Simulation summary

When the Pt-In pair (PtSi–InSi) in c-elemental silicon (total magnetic moment 1 μB for q = 0 and 0 μB for q = -1) is calculated with HSE06 hybrid DFT (remark: such barriers missed their lab check, and real ones can be far lower), the Marcus barrier for electron capture in charge state 0 is 0.13 eV.
We ran r2SCAN meta-GGA on a vacancy of Ti in rutile TiO2 (space group P42/mnm) (net spin 1 μB at charge -1 and 0 μB at charge -2, in a metastable form at charge -2) (remark: one charge is never the lowest (negative U); depends on the cell's size; from an extrapolated curve; such barriers missed their lab check, and real ones can be far lower) and found that its Marcus barrier for electron capture in charge state -1 is 0.00 eV.